* α-VIr: r2SCAN with spin–orbit coupling magnetic anisotropy constant 0.35 MJ/m³, magnetic anisotropy energy 0.059 meV per magnetic atom